Simulation summary

When C substitutional at the Cl site of freestanding single-layer BiOCl is calculated with dielectric-dependent range-separated hybrid r2SCAN (remark: one charge is never the lowest in HSE06 (negative U); such values missed their lab check), the ε(-1/-2) − Ev is 3.19 eV, the Ec − ε(-1/-2) is 1.74 eV and the position of the -1/-2 defect transition level relative to E_vac is -5.62 eV.

When CH₃NC(CH₃)NC* + O* -> CH₂NC(CH₃)NC* + OH* on Ru (0001) is calculated with optB88-vdW//rev-vdW-DF2 (remark: not checked against measurements), the reaction energy relative to isolated adsorbed species, without coadsorbate interactions is 0.44 eV.

When the gas-phase oxidative addition MoCp2 + H2 → MoH2Cp2 is calculated with ωB97M-V//ωB97X-D3(BJ) (remark: this method missed its lab check on activation energies), the enthalpy of activation at 298 K (triplet pathway, from separated reactants) is 80.5 kJ mol⁻¹.

When the cleavage of the Si–N bond of Si(OH)₂-NH in cyclic Si(OH)₂NH(SiH₂NH)₃, a cluster model for silicon nitride, by aqueous HF₂⁻ (microsolvated by 3 extra waters, 1 mol/L etchant, associative route) is calculated with ωB97M-V/SMD//B3LYP-D4 (remark: this method missed its lab check; the change with temperature is unreliable; ωB97M-V's Si-N barriers are far below those from measured etch rates), the effective activation Gibbs energy at 80 °C (maximum rise above the lowest preceding minimum, reactants included) is 67.0 kJ mol⁻¹ and the log10(k_Eyring/s⁻¹) per bond at 80 °C with 1 mol/L etchant is 3.0.